Calculated properties

Calculations on an O atom (bonded to 3 Ga; 2.84 Å from the defect) at an O vacancy (charge +2; the missing O was bonded to 3 Ga; nearest metals Ga at 2.1 Å, Ga at 2.4 Å, Ga at 3.0 Å, Ga at 3.1 Å and Ga at 3.6 Å) in amorphous In-Ga oxide (In:Ga = 1:5) with LAK on r2SCAN geometries (remark: such values missed their lab check; a learned potential made the glass; includes a lasting rearrangement of the glass) yield a ¹⁷O C_Q of 4.45 MHz.

Calculations on an O atom (bonded to 1 Ga and 2 Zn; 3.36 Å from the defect) at an O vacancy holding two H (charge 0; as two H on metals; the missing O was bonded to 2 Ga and 1 Zn; nearest metals Ga at 1.7 Å, Ga at 2.9 Å, Ga at 3.1 Å, Zn at 3.6 Å and Ga at 3.7 Å) in amorphous gallium-zinc oxide (1:1 Ga:Zn) with LAK on r2SCAN geometries (remark: such values missed their lab check; a learned potential made the glass; includes a lasting rearrangement of the glass) yield a ¹⁷O C_Q of 4.76 MHz.